DFT results

amorphous In-Ga-Zn-O (In:Ga:Zn = 2:1:1), Ga atom (neighbours O at 1.79, 1.85, 1.86 and 1.99 Å; nearest metal Zn at 2.88 Å; 2.07 Å from the defect) at an O vacancy (charge +2; the missing O was bonded to 1 In, 1 Ga and 1 Zn; nearest metals Ga at 2.1 Å, Zn at 2.1 Å, In at 2.3 Å, In at 3.7 Å and In at 3.8 Å) by HSE06 ΔSCF on r²SCAN geometries (remark: not checked against measurements; a learned potential made the glass; without the cell's charged background, about 0.2 eV higher per unit of positive charge) -> core-level Ga 2p binding-energy shift (relative to its element's mean in the defect-free film) 0.82 eV